r2SCAN predicts that V₂FePt₈ in C2/m has a vanadium 3d density of states at the Fermi energy per eV per vanadium atom of 1.48, an iron 3d density of states at the Fermi energy per eV per iron atom of 0.62 and a platinum 5d density of states at the Fermi energy per eV per platinum atom of 0.51.

r2SCAN gives B2 HoRh a holmium 5d density of states at the Fermi energy per eV per holmium atom of 0.29 and a rhodium 4d density of states at the Fermi energy per eV per rhodium atom of 0.40.

r2SCAN gives Y4IrTe in Pnma an yttrium 4d density of states at the Fermi energy per eV per yttrium atom of 0.79, an iridium 5d density of states at the Fermi energy per eV per iridium atom of 0.21, a tellurium 5s density of states at the Fermi energy per eV per tellurium atom of 0.007 and a tellurium 5p density of states at the Fermi energy per eV per tellurium atom of 0.040.

r2SCAN+rVV10 predicts that La₂CoZnSb in P4/mmm has a lanthanum 5d density of states at the Fermi energy per eV per lanthanum atom of 0.44, a lanthanum 4f density of states at the Fermi energy per eV per lanthanum atom of 0.057, a cobalt 3d density of states at the Fermi energy per eV per cobalt atom of 0.17, a zinc 3d density of states at the Fermi energy per eV per zinc atom of 0.009, an antimony 5s density of states at the Fermi energy per eV per antimony atom of 0.006 and an antimony 5p density of states at the Fermi energy per eV per antimony atom of 0.11.

r2SCAN gives TiCuSn₄ in P4/mcc a titanium 3d density of states at the Fermi energy per eV per titanium atom of 0.90, a copper 3d density of states at the Fermi energy per eV per copper atom of 0.13, a tin 5s density of states at the Fermi energy per eV per tin atom of 0.082 and a tin 5p density of states at the Fermi energy per eV per tin atom of 0.31.

r2SCAN+U predicts that Ni₂PuO₆ in Pnnm has a nickel 3d density of states at the Fermi energy per eV per nickel atom of 0.30, a plutonium 6d density of states at the Fermi energy per eV per plutonium atom of 0.015, a plutonium 5f density of states at the Fermi energy per eV per plutonium atom of 0.36 and an oxygen 2p density of states at the Fermi energy per eV per oxygen atom of 0.27.

r2SCAN gives LaAgGa₂Al₄ in P4/mmm a lanthanum 5d density of states at the Fermi energy per eV per lanthanum atom of 0.31, a lanthanum 4f density of states at the Fermi energy per eV per lanthanum atom of 0.15, a silver 4d density of states at the Fermi energy per eV per silver atom of 0.040, a gallium 4s density of states at the Fermi energy per eV per gallium atom of 0.030, a gallium 4p density of states at the Fermi energy per eV per gallium atom of 0.18 and an aluminum 3p density of states at the Fermi energy per eV per aluminum atom of 0.15.

r2SCAN predicts that YPtSn₃ in I4mm has an yttrium 4d density of states at the Fermi energy per eV per yttrium atom of 0.33, a platinum 5d density of states at the Fermi energy per eV per platinum atom of 0.14, a tin 5s density of states at the Fermi energy per eV per tin atom of 0.057 and a tin 5p density of states at the Fermi energy per eV per tin atom of 0.17.

r2SCAN predicts that FeCo2Ni9 in P4/mmm has an iron 3d density of states at the Fermi energy per eV per iron atom of 0.35, a cobalt 3d density of states at the Fermi energy per eV per cobalt atom of 0.98 and a nickel 3d density of states at the Fermi energy per eV per nickel atom of 0.74.

r2SCAN predicts that ordered LiMg₀.₅Hg₁.₅ in P4/mmm has a mercury 5d density of states at the Fermi energy per eV per mercury atom of 0.008.

r2SCAN predicts that Ce5P4S in Immm has a cerium 5d density of states at the Fermi energy per eV per cerium atom of 0.30, a cerium 4f density of states at the Fermi energy per eV per cerium atom of 0.68, a phosphorus 3p density of states at the Fermi energy per eV per phosphorus atom of 0.041 and a sulfur 3p density of states at the Fermi energy per eV per sulfur atom of 0.020.

r2SCAN gives Sc₂Rh₅AuB₂ in P4/mbm a scandium 3d density of states at the Fermi energy per eV per scandium atom of 0.32, a rhodium 4d density of states at the Fermi energy per eV per rhodium atom of 0.53, a gold 5d density of states at the Fermi energy per eV per gold atom of 0.19 and a boron 2p density of states at the Fermi energy per eV per boron atom of 0.22.

r2SCAN predicts that LaY₂AlN in P4/mmm has a lanthanum 5d density of states at the Fermi energy per eV per lanthanum atom of 0.62, a lanthanum 4f density of states at the Fermi energy per eV per lanthanum atom of 0.050, an yttrium 4d density of states at the Fermi energy per eV per yttrium atom of 0.63, an aluminum 3p density of states at the Fermi energy per eV per aluminum atom of 0.020 and a nitrogen 2p density of states at the Fermi energy per eV per nitrogen atom of 0.029.

r2SCAN gives TaPd₆In in P4/mmm a tantalum 5d density of states at the Fermi energy per eV per tantalum atom of 0.17, a palladium 4d density of states at the Fermi energy per eV per palladium atom of 0.049, an indium 5s density of states at the Fermi energy per eV per indium atom of 0.022 and an indium 5p density of states at the Fermi energy per eV per indium atom of 0.27.

r2SCAN predicts that ScMgZr₂C in P4/mmm has a scandium 3d density of states at the Fermi energy per eV per scandium atom of 0.55, a zirconium 4d density of states at the Fermi energy per eV per zirconium atom of 0.75 and a carbon 2p density of states at the Fermi energy per eV per carbon atom of 0.077.

r2SCAN+rVV10 predicts that AgCr₂Te₄ in Fd-3m has a silver 4d density of states at the Fermi energy per eV per silver atom of 0.13, a chromium 3d density of states at the Fermi energy per eV per chromium atom of 0.18, a tellurium 5s density of states at the Fermi energy per eV per tellurium atom of 0.004 and a tellurium 5p density of states at the Fermi energy per eV per tellurium atom of 0.49.